one-shot HSE06 on r2SCAN+rVV10 orbitals and geometries predicts that a freestanding (010)-oriented antipolar Pbca Hf₀.₅Zr₀.₅O₂ thin film with a thickness of 4 cation layers (10.0 x 5.2 x 5.1 Å reference cell for hkl, interleaved Hf and Zr planes, uncovered surfaces) (remark: this method missed its lab check; the k-mesh can miss a band edge) has an ionisation energy (from the bulk band edge, mean of both faces) of 9.77 eV.

r2SCAN predicts that an O atom (bonded to 2 In and 1 Zn; 2.42 Å from the defect) at an O vacancy (charge +2; the missing O was bonded to 3 In; nearest metals In at 2.3 Å, In at 2.5 Å, In at 2.7 Å, In at 3.2 Å and Ga at 3.5 Å) in amorphous InGaZnO4 (cooled at 270 K/ps) (remark: such values missed their lab check; a learned potential made the glass) has a quadrupole coupling C_Q of ¹⁷O of 6.45 MHz and a field-gradient asymmetry η of 0.78.

transition-state theory on rev-vdW-DF2//r2SCAN+rVV10 gives the reaction [C2H5O]* + HfCl4 → Cl* + [C2H5O]HfCl3 at a full inhibitor layer of ethanol (bound by EtOH + OH* → C2H5O* + H2O; 4.5 per nm²), less one molecule per cell, on hydroxylated monoclinic ZrO2(-111), with 4.5 bridging OH per nm² (1.33 nm² cell, gas at 10 Pa) (remark: not checked against measurements; no saddle was found; the products lie above the transition state; with estimated vibrations) a log10 of the net rate per site in s⁻¹, ignoring competing reactions (150 °C) of -5.6, a log10 of the net rate per site in s⁻¹, ignoring competing reactions (250 °C) of -0.9 and a log10 of the net rate per site in s⁻¹, ignoring competing reactions (350 °C) of 2.3.

LDA gives polar orthorhombic (Pca21) Hf0.5Zr0.5O2 with Ge on 3.12% of the cation sites (stress-free, one quasi-random Zr16Hf15GeO64 cell, single domain, axis 1 the long one and 3 along the polarization as counted from fluorite) (remark: not checked against measurements) an elastic constant C44 of 88 GPa, an elastic constant C55 of 91 GPa and an elastic constant C66 of 130 GPa.

ωB97X-D3(BJ) predicts that gaseous TaO(OH)3 (name: trihydroxooxotantalum) has a Hirshfeld charge on the Ta atom of 0.89 e, a Hirshfeld charge on the lone O on the central Ta of -0.43 e and a Hirshfeld charge on each hydroxo ligand of -0.15 e.

HSE06 on r2SCAN geometries gives interstitial oxygen atom at a 90° Shockley partial dislocation in Si (Fd3̄m) (Burgers vector 1/6⟨112⟩, line along ⟨110⟩, glide plane (111), core structure: glide set, with the single-period reconstruction, one defect per 15.4 Å of line) (remark: not checked against measurements) a most stable charge state (at the core, Fermi level at mid-gap) of 0.00 e and a most stable charge state (in the bulk, Fermi level at mid-gap) of 0.00 e.

r2SCAN + spin-orbit coupling predicts that RhAs (Pnma) (r2SCAN-relaxed structure, b < a < c) has a ballistic conductance per area (across the (001) plane) of 0.414 ×10¹⁵ S/m², a ballistic conductance per area (across the (100) plane) of 0.277 ×10¹⁵ S/m², a ballistic conductance per area (across the (010) plane) of 0.342 ×10¹⁵ S/m², a ballistic conductance per area (across the (110) plane) of 0.332 ×10¹⁵ S/m², a ballistic conductance per area (across the (101) plane) of 0.351 ×10¹⁵ S/m² and a ballistic conductance per area (across the (011) plane) of 0.372 ×10¹⁵ S/m².

ωB97M-V//ωB97X-D3(BJ) predicts that the gas-phase dissociation PbH3⁺ → PbH2⁺ (as loosely held pieces) + H (remark: not checked against measurements) has a dissociation energy at 0 K of 0.67 eV.

rev-vdW-DF2 gives clean TiN(100) with adsorbed SiH₃(NiPr₂) (molecularly adsorbed at 0.86 per nm²) (remark: the same calculation in r2SCAN+rVV10 missed its lab check) an adsorption energy (negative if bound) of -1.35 eV.

ωB97X-D3(BJ) predicts that gaseous Mo(SiCl3)F5 has a dipole moment of 1.58 D.

r2SCAN predicts that polar orthorhombic (Pca21) Hf₀.₅Zr₀.₅O₂ with Al on 6.25% of the cation sites and compensating vacancies on 1.56% of the O sites (fully relaxed at zero stress, one Hf₁₅Zr₁₅Al₂O₆₃ special quasirandom structure, uniform switching path that exchanges the polar and spacer layers) (remark: the same calculation in r2SCAN+rVV10 missed its lab check; real films switch at far lower fields) has an intrinsic coercive field from the path's steepest slope (forward) of 9.3 MV/cm and an intrinsic coercive field from the path's steepest slope (backward) of 6.0 MV/cm.

transition-state theory on rev-vdW-DF2//r2SCAN+rVV10 predicts that the reaction RuCp2 → Ru(C5H5)* + C5H5* (RuCp2 = bis(cyclopentadienyl)ruthenium) on Cu₂O(100) with bridging OH at an areal density of 5.6/nm², standing in for copper's native oxide (surface cell area 1.43 nm², p = 10 Pa) (remark: this method missed its lab check on sticking probabilities; with estimated vibrations) has a log10 of the rate constant of the reaction from the adsorbed state in s⁻¹ (250 °C) of -12.6.